Calculated properties

At the transition-state theory on PBEsol with r2SCAN+rVV10's prefactor level, Zn_1 on clean InP(110) (remark: the same calculation in r2SCAN+rVV10 missed its lab check on barriers; the adatom is metastable, as it's lower once it enters or rearranges the surface) shows a site-to-site jump frequency per path along the second-easiest direction at 25 °C of 1.4 s⁻¹, a site-to-site jump frequency per path along the second-easiest direction at 100 °C of 700 s⁻¹, a site-to-site jump frequency per path along the second-easiest direction at 250 °C of 860000 s⁻¹ and a site-to-site jump frequency per path along the second-easiest direction at 400 °C of 4.4e+07 s⁻¹.
According to transition-state theory on PBEsol with r2SCAN+rVV10's prefactor, Ge_1 on clean GaN(10-10) (remark: the same calculation in r2SCAN+rVV10 missed its lab check on barriers; the adatom is metastable, as it's lower once it enters or rearranges the surface; the prefactor is assumed, and may be tenfold off) has a site-to-site jump frequency per path along the second-easiest direction at 25 °C of 3.4e-14 s⁻¹, a site-to-site jump frequency per path along the second-easiest direction at 100 °C of 6e-09 s⁻¹, a site-to-site jump frequency per path along the second-easiest direction at 250 °C of 0.0057 s⁻¹ and a site-to-site jump frequency per path along the second-easiest direction at 400 °C of 12 s⁻¹.